First-principles data

1. unsupported (001) nanosheet comprising 6 cationic layers of m-Hf0.5Zr0.5O2 (P21/c), Hf and Zr in alternate planes, 2×1 cell, bare, doped with 1 N for O and 1 F for O per 53 Å² cell, dopants in the second cation layer at the face with the lower vacuum level before doping: r2SCAN+rVV10 (remark: not checked against measurements) ⟨N_cat⟩ of N 4, average N bond length 2.130 Å, mean N Bader charge -1.68 e, ⟨N_cat⟩ of F 3, average F bond length 2.240 Å, mean F Bader charge -0.81 e